Simulation summary

tetragonal Zr2AgAl (P4/mmm) by HSEsol → density of states within about 0.4 eV of the Fermi energy 0.647 states/eV per atom
monoclinic Ti2Mo3Si3 (C2/c), substitutional Hf impurity at the Ti site, substitution level 1/8 by DFT-PBEsol → density of states within about 0.4 eV of the Fermi energy 0.626 states/eV per atom